{"formula": "4H-SiC", "sg": "P63mc", "case": "interstitial F, 4H polytype, charge +1", "xc": "PBEsol", "remark": "rough, as an atom is too loosely held to be harmonic", "F self-force constant along the softest principal axis [eV/Å²]": 1.4, "on-site force constant of F along the intermediate principal axis [eV/Å²]": 5.6, "on-site force constant of F along the stiffest direction [eV/Å²]": 36.5}